DFT results

## amorphous In-Ga-O with In:Ga = 2:1, O atom (bonded to 3 In and 1 Ga; 3.76 Å from the defect) at an O vacancy (charge 0; the missing O was bonded to 4 In; nearest metals In at 1.6 Å, In at 2.2 Å, In at 2.2 Å, In at 2.6 Å and In at 3.6 Å)
DFT (r2SCAN) results
remark: such values missed their lab check; a learned potential made the glass; the sign means little, as η is near 1
¹⁷O C_Q: 1.41 MHz
electric field gradient asymmetry parameter: 0.99

## amorphous Ga-Zn-O with Ga:Zn = 1:5, O atom (bonded to 1 Ga and 3 Zn; 3.96 Å from the defect) at an O vacancy (charge +2; the missing O was bonded to 4 Zn; nearest metals Zn at 2.1 Å, Zn at 2.6 Å, Zn at 2.7 Å, Zn at 2.8 Å and Zn at 3.4 Å)
DFT (r2SCAN) results
remark: such values missed their lab check; a learned potential made the glass
¹⁷O C_Q: 2.55 MHz
electric field gradient asymmetry parameter: 0.79

## amorphous Ga-Zn oxide (Ga:Zn = 2:1), O atom (bonded to 2 Ga and 1 Zn; 3.00 Å from the defect) at an O vacancy (charge 0; the missing O was bonded to 2 Ga and 2 Zn; nearest metals Zn at 1.6 Å, Zn at 1.6 Å, Ga at 1.9 Å, Ga at 2.5 Å and Ga at 3.5 Å)
LAK on r²SCAN geometries results
remark: such values missed their lab check; a learned potential made the glass
¹⁷O C_Q: 4.76 MHz

## amorphous In-Ga-Zn oxide (In:Ga:Zn = 1:2:1), O atom (bonded to 2 In, 1 Ga and 1 Zn; 3.14 Å from the defect) at an O vacancy (charge +2; the missing O was bonded to 2 Ga and 1 Zn; nearest metals Zn at 2.1 Å, Ga at 2.3 Å, Ga at 2.9 Å, Ga at 3.0 Å and Zn at 3.7 Å)
LAK on r²SCAN geometries results
remark: such values missed their lab check; a learned potential made the glass
¹⁷O C_Q: 1.96 MHz

## non-crystalline Ga2O3, O atom (bonded to 4 Ga at 1.95 to 2.10 Å), pristine, quenched model 7
LAK on r²SCAN geometries results
remark: such values missed their lab check; a learned potential made the glass
¹⁷O C_Q: 1.51 MHz

## amorphous In-Zn-O with In:Zn = 1:1, O atom (bonded to 2 In and 2 Zn; 3.97 Å from the defect) at interstitial H (charge -1; as a hydroxyl; nearest metals In at 2.6 Å, Zn at 2.6 Å, In at 2.6 Å, In at 2.9 Å and Zn at 2.9 Å)
DFT (r2SCAN) results
remark: such values missed their lab check; a learned potential made the glass; metals trap two of the electrons, and in HSE06 such forms are almost never as stable as charge +1; includes a lasting rearrangement of the glass
¹⁷O C_Q: 2.26 MHz
electric field gradient asymmetry parameter: 0.56

## amorphous In-Ga-Zn oxide (In:Ga:Zn = 1:3:6), O atom (bonded to 1 Ga and 2 Zn; 3.48 Å from the defect) at an O vacancy (charge 0; the missing O was bonded to 2 Ga and 2 Zn; nearest metals Ga at 1.5 Å, Zn at 1.6 Å, Zn at 2.3 Å, Ga at 2.7 Å and Ga at 3.5 Å)
HSE06 on r²SCAN geometries results
remark: such values missed their lab check; a learned potential made the glass; the sign means little, as η is near 1
¹⁷O C_Q: 4.56 MHz

## amorphous InGaZnO4 of low density (5.53 g/cm³), O atom (bonded to 1 In, 1 Ga and 2 Zn; 3.98 Å from the defect) at interstitial H (charge +1; as a hydroxyl; nearest metals Ga at 2.3 Å, Zn at 2.4 Å, Zn at 2.5 Å, Zn at 2.5 Å and Ga at 2.9 Å)
DFT (r2SCAN) results
remark: such values missed their lab check; a learned potential made the glass
¹⁷O C_Q: 2.33 MHz
electric field gradient asymmetry parameter: 0.31

## amorphous In-Ga-O with In:Ga = 3:1, O atom (bonded to 2 In and 1 Ga at 1.90 to 2.10 Å), pristine, quenched model 6
r²SCAN with semicore states results
remark: such values missed their lab check; a learned potential made the glass
¹⁷O C_Q: 5.29 MHz

## amorphous indium gallium zinc oxide with an atomic ratio of In:Ga:Zn = 5:1:3, O atom (bonded to 3 In and 1 Zn; 2.80 Å from the defect) at an O vacancy holding one H (charge -1; as H on metal; the missing O was bonded to 3 In and 1 Zn; nearest metals In at 2.0 Å, In at 2.0 Å, Zn at 2.3 Å, In at 2.5 Å and In at 3.7 Å)
LAK on r²SCAN geometries results
remark: such values missed their lab check; a learned potential made the glass; it may ionize in a larger cell; metals trap two of the electrons, and in HSE06 such forms are almost never as stable as charge +1
¹⁷O C_Q: 2.80 MHz

## amorphous indium gallium zinc oxide with an atomic ratio of In:Ga:Zn = 1:4:1, O atom (bonded to 1 In, 1 Ga and 1 Zn; 2.97 Å from the defect) at an O vacancy holding two H (charge 0; as two H on metals; the missing O was bonded to 1 In, 1 Ga and 2 Zn; nearest metals Zn at 1.9 Å, Zn at 2.0 Å, In at 2.2 Å, Ga at 2.3 Å and Ga at 3.6 Å)
DFT (r2SCAN) results
remark: such values missed their lab check; a learned potential made the glass; includes a lasting rearrangement of the glass
¹⁷O C_Q: 5.34 MHz
electric field gradient asymmetry parameter: 0.39

## amorphous Ga-Zn-O with Ga:Zn = 1:1, O atom (bonded to 2 Ga and 1 Zn; 2.86 Å from the defect) at interstitial H (charge -1; as H on metal; nearest metals Zn at 1.7 Å, Zn at 1.8 Å, Ga at 3.0 Å, Ga at 3.1 Å and Ga at 3.1 Å)
DFT (r2SCAN) results
remark: such values missed their lab check; a learned potential made the glass; usually not the lowest form at this charge
¹⁷O C_Q: 5.46 MHz
electric field gradient asymmetry parameter: 0.51

## amorphous Ga-Zn-O with Ga:Zn = 5:1, O atom (bonded to 3 Ga; 2.19 Å from the defect) at an O vacancy (charge +2; the missing O was bonded to 3 Ga; nearest metals Ga at 2.0 Å, Ga at 2.2 Å, Ga at 2.2 Å, Ga at 3.1 Å and Ga at 3.6 Å)
DFT (r2SCAN) results
remark: such values missed their lab check; a learned potential made the glass
¹⁷O C_Q: 6.37 MHz
electric field gradient asymmetry parameter: 0.31

## amorphous In-Zn-O with In:Zn = 2:1, O atom (bonded to 3 In and 1 Zn; 3.96 Å from the defect) at interstitial H (charge -1; as a hydroxyl; nearest metals Zn at 2.2 Å, In at 2.3 Å, In at 2.4 Å, In at 2.6 Å and Zn at 2.7 Å)
HSE06 on r²SCAN geometries results
remark: such values missed their lab check; a learned potential made the glass; it may ionize in a larger cell; metals trap two of the electrons, and in HSE06 such forms are almost never as stable as charge +1; includes a lasting rearrangement of the glass
¹⁷O C_Q: 3.47 MHz

## amorphous In-Ga-Zn oxide (In:Ga:Zn = 10:1:1), O atom (of a hydroxyl; neighbours Zn at 2.05 Å (which has 5 O), In at 2.26 Å (6 O), In at 2.27 Å (6 O); H at 0.968 Å; 0.97 Å from the defect) at interstitial H (charge +1; as a hydroxyl; nearest metals Zn at 2.5 Å, In at 2.7 Å, In at 2.8 Å, In at 2.8 Å and In at 3.4 Å)
DFT (r2SCAN) results
remark: such values missed their lab check; a learned potential made the glass
¹⁷O C_Q: -6.75 MHz
electric field gradient asymmetry parameter: 0.23

## amorphous indium gallium zinc oxide with an atomic ratio of In:Ga:Zn = 2:1:2, O atom (bonded to 3 In and 1 Zn at 1.96 to 2.45 Å), pristine, quenched model 7
r²SCAN with semicore states results
remark: such values missed their lab check; a learned potential made the glass; the sign means little, as η is near 1
¹⁷O C_Q: -1.85 MHz

## amorphous In-Ga-Zn oxide (In:Ga:Zn = 3:2:1), O atom (bonded to 2 In, 1 Ga and 1 Zn at 1.90 to 2.28 Å) (the higher in coupling of 2 such), defect-free, quenched sample 5
r²SCAN with semicore states results
remark: such values missed their lab check; a learned potential made the glass
¹⁷O C_Q: -2.75 MHz

## amorphous In-Zn-O with In:Zn = 1:5, O atom (bonded to 1 In and 3 Zn; 3.22 Å from the defect) at interstitial H (charge -1; as H on metal; nearest metals Zn at 1.6 Å, Zn at 1.6 Å, Zn at 2.6 Å, Zn at 2.7 Å and Zn at 2.9 Å)
LAK on r²SCAN geometries results
remark: such values missed their lab check; a learned potential made the glass; the structure isn't a minimum in HSE06; usually not the lowest form at this charge; includes a lasting rearrangement of the glass
¹⁷O C_Q: -2.13 MHz

## amorphous indium gallium zinc oxide with an atomic ratio of In:Ga:Zn = 5:1:6, O atom (bonded to 3 In and 1 Zn; 3.67 Å from the defect) at interstitial H (charge -1; as a hydroxyl; nearest metals Zn at 2.6 Å, In at 2.7 Å, Ga at 2.8 Å, Zn at 2.8 Å and In at 2.8 Å)
LAK on r²SCAN geometries results
remark: such values missed their lab check; a learned potential made the glass; it may ionize in a larger cell; metals trap two of the electrons, and in HSE06 such forms are almost never as stable as charge +1
¹⁷O C_Q: 2.77 MHz

## amorphous In-Ga-O with In:Ga = 1:1, O atom (bonded to 1 In and 3 Ga; to 1 In and 2 Ga without the defect; 3.08 Å from the defect) at interstitial H (charge -1; as a hydroxyl; nearest metals Ga at 2.4 Å, In at 2.5 Å, In at 2.6 Å, Ga at 3.1 Å and In at 3.2 Å)
DFT (r2SCAN) results
remark: such values missed their lab check; a learned potential made the glass; metals trap two of the electrons, and in HSE06 such forms are almost never as stable as charge +1; includes a lasting rearrangement of the glass
¹⁷O C_Q: 1.62 MHz
electric field gradient asymmetry parameter: 0.24

## amorphous In-Ga-Zn oxide (In:Ga:Zn = 2:1:1), O atom (bonded to 1 In, 1 Ga and 2 Zn; 2.96 Å from the defect) at an O vacancy holding one H (charge -1; as H on metal; the missing O was bonded to 3 In and 1 Zn; nearest metals In at 1.8 Å, In at 2.1 Å, Zn at 2.2 Å, In at 2.3 Å and Ga at 3.2 Å)
DFT (r2SCAN) results
remark: such values missed their lab check; a learned potential made the glass; it may ionize in a larger cell; metals trap two of the electrons, and in HSE06 such forms are almost never as stable as charge +1
¹⁷O C_Q: -2.80 MHz
electric field gradient asymmetry parameter: 0.79

## amorphous indium gallium zinc oxide with an atomic ratio of In:Ga:Zn = 2:1:3, O atom (bonded to 4 In; 3.87 Å from the defect) at an O vacancy holding one H (charge -1; as H on metal; the missing O was bonded to 3 In and 1 Zn; nearest metals In at 2.0 Å, Zn at 2.4 Å, In at 2.4 Å, In at 2.5 Å and Zn at 2.9 Å)
LAK on r²SCAN geometries results
remark: such values missed their lab check; a learned potential made the glass; metals trap two of the electrons, and in HSE06 such forms are almost never as stable as charge +1; includes a lasting rearrangement of the glass
¹⁷O C_Q: -1.94 MHz

## amorphous In-Ga-O with In:Ga = 1:2, O atom (bonded to 1 In and 2 Ga at 1.85 to 2.18 Å), pristine, quenched model 6
r²SCAN with semicore states results
remark: such values missed their lab check; a learned potential made the glass
¹⁷O C_Q: 4.29 MHz

## amorphous In-Zn-O with In:Zn = 1:3, O atom (bonded to 4 Zn at 1.89 to 2.03 Å), pristine, quenched model 5
LAK on r²SCAN geometries results
remark: such values missed their lab check; a learned potential made the glass
¹⁷O C_Q: 2.20 MHz